Computed values

| Formula | Space group | System | Theory | Remark | Highest zone-center phonon [cm⁻¹] |
|---|---|---|---|---|---|
| MnTa5 | P4/mmm | - | HSEsol | without LO-TO splitting | 274 |
| Hg2Cd5S6Se | Imm2 | -1% uniaxial strain along [100] | r²SCAN | without LO-TO splitting | 289 |
| Co8N | Fm-3m | +4.5% shear strain between [001] and [110] | PBEsol | without LO-TO splitting | 619 |
| Na2LiTlI4 | Cmmm | -1% biaxial strain in the (010) plane | r²SCAN | without LO-TO splitting | 200 |
| RbK4AgSb2 | R-3m | - | HSE06 | without LO-TO splitting | 182 |
| ordered AlAs0.4P0.6 | R3m | - | r²SCAN | without LO-TO splitting | 464 |
| ZrSc4C4 | I4/m | - | SevenNet-0 (machine-learned potential) | without LO-TO splitting | 622 |
| Mo4W3Ta | Pmmm | -1.5% biaxial strain in the (100) plane | HSE06 | without LO-TO splitting | 291 |
| Cu4ZrLi | F-43m | +1.5% shear strain between [110] and [001] | PET-MAD-S 1.6 (machine-learned potential) | without LO-TO splitting | 364 |
| GeSi2 | P3m1 | - | PET-OMat-S (machine-learned potential) | without LO-TO splitting | 481 |
| GaNaS2 | I-42d | - | PBEsol | without LO-TO splitting | 371 |
| ordered MgS0.2Te0.8 | R3m | - | PBEsol | without LO-TO splitting | 360 |
| HgBe3STe3 | Amm2 | - | PBEsol | without LO-TO splitting | 529 |
| TaPd2Ni | P4/mmm | - | HSE12s | without LO-TO splitting | 225 |
| Cd4CsAs3 | P4/mmm | - | PBEsol | without LO-TO splitting | 182 |
| B4P2AsSb | P-4m2 | - | optB86b-vdW | without LO-TO splitting | 732 |